{"compound": "gaseous SiF3(NHMe)", "system": "name: trifluoro(methylamino)silane", "method": "B2GP-PLYP-D3(BJ)//ωB97X-D3(BJ)", "remark": "not checked against measurements; the ion is at best metastable", "VDE (anion) [eV]": 1.71}
{"compound": "gaseous RhCp(CO)", "system": "name: carbonyl(cyclopentadienyl)rhodium", "method": "B2GP-PLYP-D3(BJ)//ωB97X-D3(BJ)", "remark": "not checked against measurements", "VDE (anion) [eV]": 2.17}
{"compound": "gaseous AlH(AsH3)", "system": "name: (arsine)hydridoaluminium", "method": "ωB97M-V//ωB97X-D3(BJ)", "remark": "not checked against measurements", "anion vertical detachment energy (after anion rearrangement) [eV]": 1.30}
{"compound": "gaseous TiH2", "system": "name: titanium dihydride", "method": "r2SCAN-D4//ωB97X-D3(BJ)", "remark": "not checked against measurements; a ground state's spin is unsure; not a one-electron transition, so may not be a spectrum's first strong band", "VDE (anion) [eV]": 0.76}
{"compound": "gaseous SiH2(NHMe2)", "system": "name: (dimethylamine)dihydridosilicon", "method": "PBE0-D3(BJ)//ωB97X-D3(BJ)", "remark": "not checked against measurements; the ion is at best metastable", "anion vertical detachment energy (anion consists of loosely bound fragments) [eV]": 1.53}
{"compound": "gaseous c-Si6H12", "system": "name: cyclohexasilane", "method": "PBE0-D3(BJ)//ωB97X-D3(BJ)", "remark": "not checked against measurements", "VDE (anion) [eV]": 1.26}
{"compound": "gaseous CHFClBr", "system": "name: bromochlorofluoromethane", "method": "B2GP-PLYP-D3(BJ)//ωB97X-D3(BJ)", "remark": "not checked against measurements; not a one-electron transition, so may not be a spectrum's first strong band", "anion vertical detachment energy (anion consists of loosely bound fragments) [eV]": 3.78}
{"compound": "gaseous Fe(CO)3(SMe2)", "system": "name: tricarbonyl(dimethyl sulfide)iron", "method": "ωB97M-V//ωB97X-D3(BJ)", "remark": "not checked against measurements", "VDE (anion) [eV]": 1.62}
{"compound": "gaseous FeH(CO)3", "system": "name: tricarbonylhydridoiron", "method": "r2SCAN-D4//ωB97X-D3(BJ)", "remark": "not checked against measurements; a ground state's spin is unsure", "VDE (anion) [eV]": 3.02}
{"compound": "gaseous ScH", "system": "name: scandium monohydride", "method": "ωB97M-V//ωB97X-D3(BJ)", "remark": "not checked against measurements", "VDE (anion) [eV]": 0.82}
{"compound": "gaseous MoBr(CO)2", "system": "name: bromodicarbonylmolybdenum", "method": "PBE0-D3(BJ)//ωB97X-D3(BJ)", "remark": "not checked against measurements", "VDE (anion) [eV]": 2.86}
{"compound": "gaseous Ru(C2H4)(CO)", "system": "name: carbonyl(ethylene)ruthenium", "method": "PBE0-D3(BJ)//ωB97X-D3(BJ)", "remark": "not checked against measurements", "VDE (anion) [eV]": 1.43}
{"compound": "gaseous PtOF", "system": "name: fluorooxoplatinum", "method": "r2SCAN-D4//ωB97X-D3(BJ)", "remark": "not checked against measurements", "VDE (anion) [eV]": 3.71}
{"compound": "gaseous Rh(OH)", "system": "name: hydroxorhodium", "method": "B2GP-PLYP-D3(BJ)//ωB97X-D3(BJ)", "remark": "not checked against measurements; a ground state's spin is unsure; not a one-electron transition, so may not be a spectrum's first strong band", "VDE (anion) [eV]": 1.02}
{"compound": "gaseous Et2S2", "system": "name: diethyl disulfide", "method": "PBE0-D3(BJ)//ωB97X-D3(BJ)", "remark": "not checked against measurements", "VDE (anion) [eV]": 1.90}
{"compound": "gaseous Fe(CO)4(PH3)", "system": "name: tetracarbonyl(phosphine)iron", "method": "r2SCAN-D4//ωB97X-D3(BJ)", "remark": "not checked against measurements", "anion vertical detachment energy (anion consists of loosely bound fragments) [eV]": 3.22}
{"compound": "gaseous tBu", "system": "name: tert-butyl radical", "method": "r2SCAN-D4//ωB97X-D3(BJ)", "remark": "not checked against measurements; the ion is at best metastable", "VDE (anion) [eV]": 0.24}
{"compound": "gaseous W(PF3)", "system": "name: (trifluorophosphine)tungsten", "method": "ωB97M-V//ωB97X-D3(BJ)", "remark": "not checked against measurements; a ground state's spin is unsure; lacks the spin-orbit correction", "VDE (anion) [eV]": 2.12}
{"compound": "gaseous ZrF4(PMe3)", "system": "name: tetrafluoro(trimethylphosphine)zirconium", "method": "PBE0-D3(BJ)//ωB97X-D3(BJ)", "remark": "not checked against measurements; the ion is at best metastable", "VDE (anion) [eV]": 0.92}
{"compound": "gaseous HfCpCl", "system": "name: chloro(cyclopentadienyl)hafnium", "method": "ωB97M-V//ωB97X-D3(BJ)", "remark": "not checked against measurements; spin-contaminated", "VDE (anion) [eV]": 0.65}
{"compound": "gaseous GaH3(OMe2)", "system": "name: (dimethyl ether)trihydridogallium", "method": "ωB97M-V//ωB97X-D3(BJ)", "remark": "not checked against measurements; the ion is at best metastable", "anion vertical detachment energy (anion consists of loosely bound fragments) [eV]": 1.04}
{"compound": "gaseous InMeF(dmp)", "system": "name: (3-dimethylaminopropyl)fluoro(methyl)indium", "method": "r2SCAN-D4//ωB97X-D3(BJ)", "remark": "not checked against measurements; the ion is at best metastable", "anion vertical detachment energy (after anion rearrangement) [eV]": 1.04}
{"compound": "gaseous Ni(CO)3(NCMe)", "system": "name: (acetonitrile)tricarbonylnickel", "method": "r2SCAN-D4//ωB97X-D3(BJ)", "remark": "not checked against measurements", "anion vertical detachment energy (anion consists of loosely bound fragments) [eV]": 1.93}
{"compound": "gaseous FeCpEt(CO)", "system": "name: carbonyl(cyclopentadienyl)(ethyl)iron", "method": "B2GP-PLYP-D3(BJ)//ωB97X-D3(BJ)", "remark": "not checked against measurements; spin-contaminated", "anion vertical detachment energy (after anion rearrangement) [eV]": 0.52}
{"compound": "gaseous 1,3,5-C6H3F3", "system": "name: 1,3,5-trifluorobenzene", "method": "B2GP-PLYP-D3(BJ)//ωB97X-D3(BJ)", "remark": "not checked against measurements; the ion is at best metastable", "VDE (anion) [eV]": 0.45}
{"compound": "gaseous TaCl2(OH)", "system": "name: dichloro(hydroxo)tantalum", "method": "ωB97M-V//ωB97X-D3(BJ)", "remark": "not checked against measurements; spin-contaminated", "VDE (anion) [eV]": 1.34}
{"compound": "gaseous C2F3Cl", "system": "name: chlorotrifluoroethylene", "method": "ωB97M-V//ωB97X-D3(BJ)", "remark": "not checked against measurements", "VDE (anion) [eV]": 3.07}
{"compound": "gaseous Al2Me6", "system": "name: trimethylaluminium dimer", "method": "ωB97M-V//ωB97X-D3(BJ)", "remark": "not checked against measurements; unsure, as CCSD(T) disagrees", "anion vertical detachment energy (after anion rearrangement) [eV]": 2.31}
{"compound": "gaseous IrCp(CO)(CNMe)", "system": "name: carbonyl(cyclopentadienyl)(methyl isocyanide)iridium", "method": "ωB97M-V//ωB97X-D3(BJ)", "remark": "not checked against measurements; the ion is at best metastable", "VDE (anion) [eV]": 1.08}
{"compound": "gaseous FeOCl", "system": "name: chlorooxoiron", "method": "PBE0-D3(BJ)//ωB97X-D3(BJ)", "remark": "not checked against measurements", "VDE (anion) [eV]": 2.65}
{"compound": "gaseous SeHMe", "system": "name: hydrido(methyl)selenium", "method": "ωB97M-V//ωB97X-D3(BJ)", "remark": "not checked against measurements; spin-contaminated; not a one-electron transition, so may not be a spectrum's first strong band; the ion is at best metastable", "anion vertical detachment energy (anion consists of loosely bound fragments) [eV]": 1.99}
{"compound": "gaseous WOBr2", "system": "name: dibromooxotungsten", "method": "r2SCAN-D4//ωB97X-D3(BJ)", "remark": "not checked against measurements", "VDE (anion) [eV]": 1.92}